We ran a collision-limit estimate on CCSD(T)//PBE0-D3(BJ) on the gas-phase reaction Rh(Me-amd)(cod) → Rh(cod) + Me-amd (Me-amd: N,N'-dimethylacetamidinato, cod: 1,5-cyclooctadiene) (remark: not checked against measurements; the program warned about an electronic state) and found that its common logarithm of an upper bound on the high-pressure-limit rate constant in s⁻¹ at 200 °C is -23.3, its common logarithm of an upper bound on the high-pressure-limit rate constant in s⁻¹ at 300 °C is -15.6 and its common logarithm of an upper bound on the high-pressure-limit rate constant in s⁻¹ at 400 °C is -10.2.
When interstitial phosphorus diffusion in VSi$_{2}$ [P6$_{2}$22, #180] (phosphorus substitutes for and ejects a lattice silicon atom during migration, along [001], where diffusion is fastest, exposed to PH$_{3}$ and H$_{2}$ at 1 bar each, hypothetical dilute solid solution with no compound formed) is calculated with RPBE + harmonic transition-state theory on rescaled r²SCAN geometries and vibrations (remark: not checked against measurements; one saddle of the network is mostly a move of host atoms, with an assumed prefactor; a lower path may have been missed), the log10 permeability in atoms/(m·s) at 100 °C is -47.4, the log10 permeability in atoms/(m·s) at 400 °C is -16.0 and the log10 permeability in atoms/(m·s) at 800 °C is -1.4.
When the gas-phase protolysis TiCp(OH)Cl2 + H2O → TiCp(OH)2Cl + HCl is calculated with ωB97X-D3(BJ), the distance between the newly bonded Ti and O atoms in the first product is 1.79 Å, the Ti-O Mayer BO (bond formed, product 1) is 1.15, the Hirshfeld charge of Ti in the first product is 0.47 e, the newly formed H–Cl bond distance in product 2 is 1.28 Å and the H-Cl Mayer BO (bond formed, product 2) is 0.99.
We ran PBEsol on r²SCAN geometries on the recoil ejection of MoS from the surface of initially bare Mo(110), then modified (added S: 7.2 per nm²) (kick along the outward normal to the group MoS as a whole with ligands that it shared with its neighbours, which has 10 Mo-Mo, 1 Mo-S and 3 S-Mo bonds to the surface and whose Mo lies 1.72 Å below the highest atom, 0.84 nm² cell at 0 K) (remark: the same calculation in r2SCAN missed its lab check on differences between elements' cohesive energies) and found that its neutral MoS removal energy at frozen geometry is 11.78 eV.
We ran rev-vdW-DF2 on r²SCAN+rVV10 geometries on the reaction Mg-O + HF → Mg-F + H-O of one molecule with one Mg-O bond in MgAl$_{2}$O$_{4}$ in the amorphous state (one site picked for a low TS, d(Mg–O) = 1.96 Å, CN(attacked Mg) = 5 O, CN(leaving O) = 2 Al + 1 Mg, angles to the bond at O = 109°, 133°) (remark: the same calculation in r2SCAN+rVV10 missed its lab check on reaction energies; a learned potential made the glass; other bonds change too; the search is unsure in glasses with a metal; the attacked bond doesn't fully break) and found that its energy of reaction from the separated gas molecule and glass, negative when energetically favored is -0.60 eV.
When the chlorine-carbon pair (Cl$_{O}$–C$_{O}$) in monoclinic ZrO$_{2}$ (charge -2, spin 1/2, on the O site with 4 Zr at a mean 2.21 Å and the O site with 3 Zr at a mean 2.09 Å, about C1 symmetry, nucleus: O with 4 Zr at 2.11 to 2.31 Å, 2.11 Å from the atom with the most spin) is calculated with DD-PBE0 on HSE06 geometries, the Fermi contact hyperfine coupling a$_{iso}$ of ¹⁷O is 1.67 MHz, the axial component of the ¹⁷O hyperfine tensor, (A∥ − A$_{iso}$)/2 is -6.47 MHz, the ¹⁷O quadrupolar coupling constant C$_{Q}$ is -0.36 MHz and the net spin within the atom's Voronoi cell is 0.071 electrons.
We ran optB86b-vdW on r²SCAN geometries on germanium on the silicon site in RuSi [Pm$\bar{3}$m, #221] (rich limits from the elemental reference phases or the onset of spontaneous vacancy formation, neglecting secondary compound phases) (remark: not checked against measurements) and found that its solution energy of Ge under Ru-rich conditions, relative to bulk Ge is 0.21 eV and its solution energy of Ge under Si-rich conditions, relative to bulk Ge is 0.82 eV.
When one He atom in Na$_{2}$Si$_{2}$O$_{5}$ in the amorphous state (at one cell's bottleneck, in a ring of 2 Na, 4 Si and 6 O atoms, centred 1.56 Å from the nearest atom of the undisturbed glass, closest contact He to Na 2.22 Å, at the transition state) is calculated with r²SCAN+rVV10 (remark: a learned potential made the glass; bonds of the glass change), the highest harmonic frequency of the guest (host atoms fixed) is 470 cm⁻¹ and the 2nd highest harmonic frequency of the guest (host atoms fixed) is 370 cm⁻¹.
When the gas-phase reaction Ru(C2H5)Cp(CO)2 + Si(OH)(OSiH3)3 → Ru(OSi(OSiH3)3)Cp(CO)2 + C2H6 (second reactant: a molecular model of a lone silanol; surface modeled: silica) is calculated with ωB97M-V//ωB97X-D3(BJ) (remark: not checked against measurements; a lower saddle may exist), the relative enthalpy ΔH of the singlet TS in step 2 of 2 at 298 K (separated reactants as zero) is 113.5 kJ/mol.
When HCOOH* dissociation to HCO* + OH* on Ir(111) with 1.9 acac/nm² preadsorbed (1.61 nm² cell, acac: acetylacetonate) is calculated with harmonic transition-state theory on rev-vdW-DF2 (remark: this method missed its lab check on clean surfaces' barriers), the log10 k$_{fwd}$ (s⁻¹) at 200 °C is 8.7, the log10 k$_{fwd}$ (s⁻¹) at 300 °C is 9.2, the log10 k$_{fwd}$ (s⁻¹) at 400 °C is 9.6 and the log10 of the site-normalized backward rate constant in s⁻¹ at unit coverages, 300 °C is 8.7.
When the vacancy-nitrogen pair (V$_{O}$–N$_{O}$) in monoclinic HfO$_{2}$ (3-fold Hf-coordinated O site (mean distance 2.08 Å) and 3-fold Hf-coordinated O site (mean distance 2.08 Å), total magnetic moment 0 μB for q = +3 and 1 μB for q = +2, metastable configuration for q = +2) is calculated with r2SCAN meta-GGA (remark: one charge is never the lowest (negative U); such barriers missed their lab check, and real ones can be far lower), the Marcus barrier for conduction-band electron capture by the +3 charge state is 0.06 eV.
We ran r²SCAN+rVV10 on the reaction AsH3(g) + Cl* → AsH2* + HCl(g) (exchange with a surface group; the molecule's H atom bonds to the surface group's Cl atom, and the rest of the molecule stays on the surface) at a surface Al atom on otherwise clean AlSb(110) (a neighbouring Sb bears H, 1.61 nm² cell) (remark: not checked against measurements; a lower path may exist; no saddle was found; the barrier may be largely the molecule's release from another site) and found that its E$_{a}$ (relative to the adsorbed state) is 2.20 eV.
When a freestanding (10$\bar{1}$0)-oriented film of wurtzite GaN (P63mc, 6 cation layers thick) (2×1 cell, bare, 1 Al_Ga per 33 Å² cell, dopants in the middle layers) is calculated with LDA on r²SCAN+rVV10 geometries (remark: not checked against measurements), the solution energy (taking up wurtzite AlN and giving off wurtzite GaN) is 0.061 eV per Al and the absolute change on doping in the vacuum-level difference between the two faces is 0.01 eV.
When TiCpCl3 adsorbed on Si/Ti-terminated C54-TiSi2(131) (axes a < b < c) is calculated with rev-vdW-DF2 (remark: some starts fell apart, so it may be short-lived), the ΔZPE_ads is 0.01 eV, the net adsorbate charge (Bader partitioning of the electron density) is -0.77 e, the work function shift on adsorption at 1 adsorbate per 1.11 nm² is -0.11 eV and the highest unscaled harmonic adsorbate frequency ω$_{max}$ is 3164 cm⁻¹.
We ran r²SCAN on HSE06 geometries on the yttrium-magnesium pair (Y$_{Al}$–Mg$_{Al}$) in α-Al$_{2}$O$_{3}$ [R$\bar{3}$c, #167] (charge +2, spin 3/2, about C1 symmetry, nucleus: Mg with 5 O at 1.89 to 2.41 Å, part of the defect, 2.52 Å from the atom with the most spin) (remark: the isotropic part lacks core polarization) and found that its A$_{iso}$(²⁵Mg) is 1.23 MHz and its anisotropic ²⁵Mg hyperfine coupling constant b (A∥ = a + 2b) is -0.05 MHz.
When the reaction (O)2AlCl* + H2O → (O)2Al(OH)* + HCl (co-reactant's ligand exchange; following O-H* + AlCl3 → O-AlCl2* + HCl and then O-H* + O-AlCl2* → (O)2AlCl* + HCl; the grafted Al is bonded to two O and one OH of the surface) on amorphous SiO2 with 4.1 OH per nm² (1.45 nm² cell) is calculated with rev-vdW-DF2//r²SCAN+rVV10 (remark: r2SCAN+rVV10 missed its lab check on barriers; a lower path may exist; no saddle was found; one patch of a glass that a learned potential made), the forward barrier from the adsorbed state is 1.74 eV and the overall barrier height including desorption, max(E$_{j}$ − E$_{i}$) over all states i and later states j is 1.74 eV.